Au4Si2Sn2Y3 in Immm, 197Au nuclear gamma resonance (NGR) spectrum
functional: DFT-r2SCAN
gold quadrupole splitting Δ: -1.08 mm/s
electric field gradient Vzz at Au: -10.2 ×10²¹ V/m²
(Vxx − Vyy)/Vzz at the Au site: 0.05

AuPdSc in Cmcm, 197Au nuclear gamma resonance (NGR) spectrum
functional: DFT-r2SCAN
gold quadrupole splitting Δ: -2.47 mm/s
electric field gradient Vzz at Au: -23.2 ×10²¹ V/m²
(Vxx − Vyy)/Vzz at the Au site: 0.05